Simulation summary

RPBE on rescaled r2SCAN geometries predicts that one F atom captured by the Al monovacancy in OsAl [No. 221] (F coordinated by 2 Al, one Os displaced from its lattice site onto the Al sublattice, vacancy formation energy included, F from HF releasing H2, elemental Al reference) (remark: not checked against measurements) has a solution energy (without zero-point energy) of 3.96 eV and a solution energy (with zero-point energy from r2SCAN) of 3.89 eV.
PBEsol on r2SCAN geometries predicts that Cu on C's site in Mo2C [Pbcn] (rich limits set by the pure elements or spontaneous vacancies, ignoring other compounds) (remark: not checked against measurements) has a solution energy (Mo-rich, Cu from bulk Cu) of 4.10 eV and a solution energy (C-rich, Cu from bulk Cu) of 4.70 eV.
r2SCAN predicts that one excess Mo atom in hydrogenated a-SiN at 20 at.% H (+2 charge state, Fermi level at the middle of the gap, averaged over supercells using the most stable site in each) (remark: not checked against measurements; the glass is a bond-switching model; the glass settled further in some cells) has a solution energy (against bulk Mo) of 4.40 eV and a solution energy (against a free Mo atom) of -1.22 eV.
rev-vdW-DF2 on r2SCAN+rVV10 geometries gives one H2O molecule in SiO2 in a low-density amorphous state (most stable site in a single supercell, center 2.69 Å from the nearest unperturbed host atom, shortest guest–host distance d(H–O) = 2.11 Å) (remark: not checked against measurements; the glass is a bond-switching model) a solution energy (from the free gas, negative if bound) of -0.35 eV.